Calculated properties

r2SCAN+rVV10 gives 4H-SiC(0001), with one OH on each top Si atom (remark: an idealized termination; a thin slab's edges, which may be those of its other face) a VBM energy with respect to the vacuum level of -5.78 eV and an EC relative to E_vac of -3.00 eV.
HSE06//r2SCAN+rVV10 predicts that hydroxylated monoclinic HfO2(001), with 7.6 bridging OH per nm² (remark: a thin slab's edges, which may be those of its other face) has a VBM energy with respect to the vacuum level of -7.83 eV and an EC relative to E_vac of -1.85 eV.
r2SCAN+rVV10 gives free-standing monolayer WSe2 (2H) under 2% biaxial tension (remark: such values missed their lab check) an absolute VBM energy (vacuum level = 0) of -5.44 eV.
r2SCAN+rVV10 predicts that bare rutile GeO2(110) (remark: a thin slab's edges, which may be those of its other face) has a VBM energy with respect to the vacuum level of -8.26 eV and an EC relative to E_vac of -5.97 eV.
r2SCAN+rVV10 gives diamond(111), with one H on each top C atom (remark: a thin slab's edges, which may be those of its other face) a valence band maximum relative to the vacuum level of -3.81 eV and a conduction band minimum relative to the vacuum level of -0.71 eV.
HSE06//r2SCAN+rVV10 gives dried amorphous SiO2, with strained, exposed Si and 1.4 free OH per nm² (remark: one small patch, and a learned potential made the glass; the surface is metastable, as it has a lower form; a thin slab's edges, which may be those of its other face) a VBM energy with respect to the vacuum level of -8.93 eV and an EC relative to E_vac of -2.01 eV.
HSE06 predicts that free-standing monolayer 1T-ZrS2 (remark: such values missed their lab check) has an absolute VBM energy (vacuum level = 0) of -7.11 eV.
HSE06 gives free-standing monolayer SnO (remark: such values missed their lab check) an absolute VBM energy (vacuum level = 0) of -6.10 eV.
dielectric-dependent range-separated hybrid r2SCAN predicts that free-standing monolayer GeSe (puckered) (remark: such values missed their lab check) has an absolute VBM energy (vacuum level = 0) of -5.51 eV.
HSE06//r2SCAN+rVV10 predicts that β-Si3N4(0001) with 6.0 F and 6.0 NH per nm² (remark: a thin slab's edges, which may be those of its other face) has a VBM energy with respect to the vacuum level of -6.92 eV.
r2SCAN+rVV10 predicts that bare wurtzite ZnO(10-10) (remark: a thin slab's edges, which may be those of its other face) has a valence band maximum relative to the vacuum level of -5.91 eV and a conduction band minimum relative to the vacuum level of -4.65 eV.
r2SCAN+rVV10 gives monolayer MoS2 (remark: a thin slab's edges, which may be those of its other face) a valence band maximum relative to the vacuum level of -6.16 eV and a conduction band minimum relative to the vacuum level of -4.39 eV.
rev-vdW-DF2 gives free-standing monolayer 2H-MoTe2 (remark: such values missed their lab check) an absolute VBM energy (vacuum level = 0) of -5.08 eV.
r2SCAN+rVV10 gives bare α-Al2O3(0001) (remark: a thin slab's edges, which may be those of its other face) a VBM energy with respect to the vacuum level of -6.63 eV and an EC relative to E_vac of -1.29 eV.
r2SCAN+rVV10 gives Si(100)-(2×1), with one OH and one H on each dimer, and every OH on the same side of the row (remark: a thin slab's edges, which may be those of its other face) a VBM energy with respect to the vacuum level of -4.87 eV and an EC relative to E_vac of -3.56 eV.
HSE06//r2SCAN+rVV10 gives GaAs(100)-(2×2), ending in As dimers with one H each (remark: a thin slab's edges, which may be those of its other face) a VBM energy with respect to the vacuum level of -5.13 eV and an EC relative to E_vac of -3.41 eV.
HSE06 gives free-standing monolayer 2H-WS2 (remark: such values missed their lab check) an absolute VBM energy (vacuum level = 0) of -6.11 eV.
r2SCAN+rVV10 predicts that bare anatase TiO2(101) (remark: a thin slab's edges, which may be those of its other face) has a VBM energy with respect to the vacuum level of -7.73 eV and an EC relative to E_vac of -4.96 eV.